Simulation summary

DFT-HSE06 predicts that tetragonal HfRu$_2$Si$_2$ (I4/mmm) has a theoretical bandgap of 0.00 eV.